Simulation summary

[GGA-PBEsol] CuNiO₂, slab model of the (100) surface, ca. 7 Å thick, in the ordered crystal's own setting, outermost Cu sites occupied by Ag (remark: doubtful): spin polarization near E_F = -54.62 %
[GGA-PBEsol] Ag₈Cr (space group I4/mmm, no. 139), neutral Ag vacancy (next to 10 Ag and 2 Cr), 27-atom host supercell (remark: doubtful): spin polarization near E_F = -0.41 %
[r²SCAN] CuEu₄Ga₈Zn₇ (space group I4̄2m, no. 121) (remark: not the ground state): spin polarization near E_F = 72.01 %, highest spin moment of any atom = 6.812 μB, energy of mixing ΔE_mix (reference states: EuCu₂Ga₂ and EuZn₂Ga₂, both in space group P4/nmm) = 4.145 meV/atom
[BEEF-vdW] τ-manganese aluminum (space group P4/mmm, no. 123), Fe on the Mn site, sublattice concentration 1/16 (remark: doubtful: the result may owe much to the strain of another method's geometry): spin polarization near E_F = -37.01 %, total spin magnetic moment of the cell = 38.6 μB, highest spin moment of any atom = 2.544 μB
[GGA-PBEsol] Cr₃HfN₆Ti₂ (space group P3m1, no. 156), Ni on the Cr site (site 1 of 3), sublattice concentration 1/12 (remark: doubtful: two programs disagree under PBEsol): spin polarization near E_F = 2.17 %, total spin magnetic moment of the cell = 24.1 μB
[r²SCAN] (110) FeNiZn₂ surface (space group P4/mmm, no. 123), film thickness 3.7 Å (remark: doubtful): spin polarization near E_F = -21.30 %
[N12] (110) CuFe₂Ni₃ surface (space group P4/mmm, no. 123), film thickness 5.3 Å (remark: doubtful): spin polarization near E_F = -59.78 %
[r²SCAN] Cu₃Ni₄Pd (space group P2/c, no. 13) (remark: doubtful: the average over energy may be far from the value at the Fermi level itself, and can even change the other way): spin polarization near E_F = -62.63 %
[TASK] (110) AlAuCuMn surface (space group F4̄3m, no. 216), film thickness 8.6 Å (remark: doubtful): spin polarization near E_F = -13.41 %
[GGA-PBEsol] Gd4PdGa12 (space group Im-3m), Si substituting for Ga (9-fold site), 1 in 24 (remark: doubtful): spin polarization near E_F = -37.28 %, total spin magnetic moment of the cell = 55.2 μB
[GGA-PBEsol] (100) triiron aluminide surface (space group I4/mmm, no. 139), film thickness 6.0 Å (remark: doubtful): spin polarization near E_F = -44.12 %
[HSE] Al₂CoNi₂, slab model of the (101̄1) surface, ≈9-Å-thick layer, indices in the ordered crystal's lattice basis (remark: doubtful): spin polarization near E_F = 7.97 %
[GGA-PBEsol] (010) FeNi₅ surface (space group Cmmm, no. 65), film thickness 10.4 Å (remark: doubtful): spin polarization near E_F = -69.21 %
[r²SCAN+rVV10] O₆RuSr₂Ti (space group Fm3̄m, no. 225): spin polarization near E_F = -98.35 %, highest spin moment of any atom = 1.248 μB
[r²SCAN] (100) BaFeP₂Rh surface (space group I4̄m2, no. 119), film thickness 3.8 Å (remark: doubtful): spin polarization near E_F = -21.83 %
[AM05] TaCrAlC (space group P63mc), (10-10) surface, 5.1 Å film (remark: doubtful): spin polarization near E_F = 5.62 %
[BEEF-vdW] (101̄0) Al₆MnSi₂ surface (space group P6̄2m, no. 189), film thickness 5.9 Å (remark: doubtful): spin polarization near E_F = 4.31 %
[GGA-PBEsol] Co4RhNiAl6 (space group Imm2): spin polarization near E_F = 6.32 %, highest spin moment of any atom = 0.193 μB, energy of mixing ΔE_mix (reference states: Rh₅NiAl₆ and Co₅NiAl₆, both in space group Immm) = 10.28 meV/atom
[rVV10] Te₄VZr (space group P2/m, no. 10): spin polarization near E_F = 63.59 %, Hill shear modulus = 17.45 GPa, polycrystalline Young's modulus (Hill) = 44.61 GPa, highest spin moment of any atom = 1.550 μB, Poisson's ratio ν_H in the Hill approximation = 0.278
[r²SCAN] (112̄0) Cr₂SbTe₆ surface (space group P3̄1m, no. 162), film thickness 3.5 Å (remark: not the ground state; doubtful): spin polarization near E_F = 84.95 %
[HSE] Co3Si (space group P63/mmc), Li substituting for Si, 25% Li: spin polarization near E_F = -13.01 %, highest spin moment of any atom = 2.069 μB
[HSE] CoPtZn2 (space group Fm-3m), (110) surface, 8.3 Å film (remark: doubtful): spin polarization near E_F = -5.75 %
[HISS] Al₈FeRh₂, slab model of the (001) surface, ≈11-Å-thick layer, indices in the ordered crystal's lattice basis (remark: not the ground state; doubtful): spin polarization near E_F = 5.99 %
[r²SCAN+rVV10] spinel Mg₂O₄V, Pd on the Mg site, sublattice concentration 1/16: spin polarization near E_F = 99.86 %, total spin magnetic moment of the cell = 6 μB, highest spin moment of any atom = 1.057 μB